Formula & Symmetry & Case & Method & Remark & Result \\
\hline
tetragonal SrAl2S4 & I422 & -1.6% biaxial strain in the (110) plane & DFT-r2SCAN & - & energy relative to the unstrained cell 3.928 meV/atom; mean in-plane stress, positive in tension -1.704 GPa \\
monoclinic AsSeCl & P2_1/m & - & optB88-vdW & - & volume 24.9 Å³/atom \\
kagome FeGe & - & -1.2% uniaxial strain along [1-100] & PET-OMat-S (machine-learned potential) & - & energy relative to the unstrained cell 1.369 meV/atom; uniaxial stress, positive in tension -2.509 GPa \\
orthorhombic MnAu5 & Cmmm & - & PET-OMat-S (machine-learned potential) & without LO-TO splitting & highest zone-center phonon 158 cm-1 \\